{"formula": "a-InGaZnO4 obtained at a quenching rate of 270 K ps⁻¹", "case": "O atom (bonded to 2 In and 2 Zn at 1.95 to 2.24 Å), defect-free, melt-quenched sample 5", "xc": "r2SCAN with semicore states", "remark": "such values missed their lab check; a learned potential made the glass", "¹⁷O quadrupole coupling C_Q (eQV_zz/h) [MHz]": -2.68}
{"formula": "Ti5Si3", "sg": "P63/mcm", "case": "randomly placed Si atoms on Ti sites, 6.2 per 100 lattice sites, or 10% of the Ti sites", "xc": "r2SCAN on PBEsol geometries", "approximate Ti share of the projected DOS at the Fermi level [%]": 96, "approximate Si share of the projected DOS at the Fermi level [%]": 4}
{"formula": "the reaction Rh(hfac)(CO)* → Rh(CO)* + hfac* on Rh(111)", "case": "hfac: hexafluoroacetylacetonate", "xc": "harmonic transition-state theory on RPBE//rev-vdW-DF2", "lg(k_fwd/s⁻¹) at 200 °C": 4.2, "lg(k_fwd/s⁻¹) at 300 °C": 5.7, "lg(k_fwd/s⁻¹) at 400 °C": 6.7, "log₁₀(k_−1/s⁻¹), reverse step, per site with θ = 1 for each reacting adsorbate, T = 300 °C": 7.7}
{"formula": "gas-phase reaction Te(OEt)2 → TeH(OEt) + MeCHO", "xc": "CCSD(T)//PBE0-D3(BJ)", "remark": "not checked against measurements", "one-step enthalpy of the transition state relative to the reactants at 298 K [kJ mol⁻¹]": 187.4}